transition-state theory on HSE06-D3(BJ)//r2SCAN+rVV10 gives the reaction [C2H3O2]* + HfCp(OMe)3 → OMe* + [C2H3O2]Hf(C5H5)(OMe)2 (HfCp(OMe)3 = (cyclopentadienyl)trimethoxohafnium) at a full inhibitor layer of acetic acid (bound by AcOH + OH* → C2H3O2* + H2O; 3.4 per nm²), less one molecule per cell, on amorphous SiO₂ with 4.1 OH per 100 Å² of surface (1.45 nm² cell, gas at 10 Pa) (remark: not checked against measurements; one patch of a glass that a learned potential made; the slab has a lower form; with estimated vibrations) a log10 of the rate constant of the reaction from the adsorbed state in s⁻¹ (250 °C) of 2.3.